compound & method & remark & ΔE_elec of reaction [eV] & reaction Gibbs energy at 200 °C with all gaseous species at partial pressures of 1 bar [eV] & reaction Gibbs energy at 300 °C with all gaseous species at partial pressures of 1 bar [eV] & reaction Gibbs energy at 400 °C with all gaseous species at partial pressures of 1 bar [eV] \\
\hline
reaction 13 Al(CH3CH(CH2)CH3)3(g) + 9 Cu(P(CH3)3)Cp(g) → Cu9Al4(s) + 9 Al(CH3CH(CH2)CH3)2Cp(g) + 21 CH3C(CH2)CH3(g) + 9 P(CH3)3(g) + 21/2 H2(g) & r²SCAN+rVV10//rev-vdW-DF2 & this method missed its lab check, putting depositions too far uphill & 7.45 & -14.57 & -18.46 & -22.36 \\